Crystal, Case, Functional, Result
[Ga(HS)(H2O)5]²⁺ in aqueous solution, "octahedral, singlet; ligand, in any protonation state: sulfide", ωB97M-V/SMD//B3LYP-D4 with no outer waters, IAO charge on Ga 1.17 e; IAO charge on the HS ligand -0.33 e; average H2O ligand charge (IAO) 0.23 e; most positive H atomic charge (IAO) 0.450 e
[Ga(C4H5NO4)(H2O)3]+ in aqueous media, "octahedral, singlet, ligand bound by 1 amine N and 2 carboxyl O; ligand, in any protonation state: iminodiacetate", ωB97M-V/SMD//B3LYP-D4 with no outer waters, IAO charge on Ga 1.33 e; intrinsic atomic orbital charge on the iminodiacetate ligand -1.04 e; average H2O ligand charge (IAO) 0.24 e; most positive H atomic charge (IAO) 0.454 e
[Ga(C3H6NO2)(H2O)4]²⁺ in aqueous solution, "octahedral, singlet, ligand bound by 1 amine N and 1 carboxyl O; ligand, in any protonation state: L-alaninate", ωB97M-V/SMD//B3LYP-D4 with no outer waters, IAO charge on Ga 1.37 e; intrinsic atomic orbital charge on the L-alaninate ligand -0.34 e; average H2O ligand charge (IAO) 0.24 e; most positive H atomic charge (IAO) 0.456 e
aqueous [Ga(C2H5O7P2)(OH)(H2O)2]⁻, "trigonal bipyramidal, singlet, ligand bound by 2 phosphoryl O, protonated at alcohol O and phosphoryl O; ligand, in any protonation state: 1-hydroxyethane-1,1-diphosphonate", ωB97M-V/SMD//B3LYP-D4 with no outer waters, "IAO charge on Ga 1.34 e; intrinsic atomic orbital charge on the 1-hydroxyethane-1,1-diphosphonate ligand -2.10 e; average H2O ligand charge (IAO) 0.14 e; intrinsic atomic orbital (IAO) charge of the hydroxo ligand -0.52 e; most positive H atomic charge (IAO) 0.434 e"
[Ga(C2H3O2)(H2O)5]²⁺ in aqueous solution, "octahedral, singlet, ligand bound by 1 carboxyl O; ligand, in any protonation state: acetate", ωB97M-V/SMD//B3LYP-D4 with no outer waters, IAO charge on Ga 1.39 e; intrinsic atomic orbital charge on the acetate ligand -0.51 e; average H2O ligand charge (IAO) 0.22 e; most positive H atomic charge (IAO) 0.455 e
aqueous [Ga(NH3)2(H2O)4]³⁺ ion, "singlet state, octahedral geometry", ωB97M-V/SMD//B3LYP-D4 with no outer waters, IAO charge on Ga 1.38 e; average ammine ligand charge (IAO) 0.33 e; average H2O ligand charge (IAO) 0.24 e; most positive H atomic charge (IAO) 0.454 e
[Ga(NO3)(OH)(H2O)4]+ in aqueous media, "octahedral, singlet, ligand bound by 1 O; ligand, in any protonation state: nitrate", ωB97M-V/SMD//B3LYP-D4 with no outer waters, IAO charge on Ga 1.35 e; IAO charge on the NO3 ligand -0.66 e; average H2O ligand charge (IAO) 0.22 e; intrinsic atomic orbital (IAO) charge of the hydroxo ligand -0.55 e; most positive H atomic charge (IAO) 0.450 e
aqueous [Ga(C2H6O2)(H2O)4]³⁺, "octahedral, singlet, ligand bound by 2 alcohol OH, protonated at coordinated alcohol O ×2; ligand, in any protonation state: ethylene glycol", ωB97M-V/SMD//B3LYP-D4 with no outer waters, IAO charge on Ga 1.42 e; intrinsic atomic orbital charge on the ethylene glycol ligand 0.53 e; average H2O ligand charge (IAO) 0.26 e; most positive H atomic charge (IAO) 0.462 e
[Ga(C5H7O2)(H2O)4]²⁺ in aqueous solution, "octahedral, singlet, ligand bound by 2 carbonyl O; ligand, in any protonation state: acetylacetonate", ωB97M-V/SMD//B3LYP-D4 with no outer waters, IAO charge on Ga 1.37 e; intrinsic atomic orbital charge on the acetylacetonate ligand -0.33 e; average H2O ligand charge (IAO) 0.24 e; most positive H atomic charge (IAO) 0.454 e
[Ga(H2PO4)(OH)(H2O)4]+ in aqueous media, "octahedral, singlet, ligand bound by 1 phosphoryl O, protonated at phosphoryl O ×2; ligand, in any protonation state: phosphate", ωB97M-V/SMD//B3LYP-D4 with no outer waters, IAO charge on Ga 1.34 e; IAO charge on the H2PO4 ligand -0.57 e; average H2O ligand charge (IAO) 0.20 e; intrinsic atomic orbital (IAO) charge of the hydroxo ligand -0.56 e; most positive H atomic charge (IAO) 0.444 e
[GaF(H2O)5]²⁺ in aqueous solution, "singlet state, octahedral geometry", ωB97M-V/SMD//B3LYP-D4 with no outer waters, IAO charge on Ga 1.44 e; intrinsic atomic orbital (IAO) partial charge of the F ligand -0.64 e; average H2O ligand charge (IAO) 0.24 e; most positive H atomic charge (IAO) 0.455 e
[Ga(CHO2)(H2O)5]²⁺ in aqueous solution, "octahedral, singlet, ligand bound by 1 carboxyl O; ligand, in any protonation state: formate", ωB97M-V/SMD//B3LYP-D4 with no outer waters, IAO charge on Ga 1.39 e; IAO charge on the CHO2 ligand -0.53 e; average H2O ligand charge (IAO) 0.23 e; most positive H atomic charge (IAO) 0.457 e